Computed values

Sr2Au3Ag4 (Fmmm), -0.75% uniaxial strain along [001] by PBEsol -> density of states within about 0.2 eV of the Fermi level 0.330 states/eV per atom, energy relative to the unstrained cell 0.334 meV/atom, uniaxial stress, positive in tension -0.783 GPa
CeNiHg (P-62m) by HSE06 -> density of states within about 0.2 eV of the Fermi level 0.751 states/eV per atom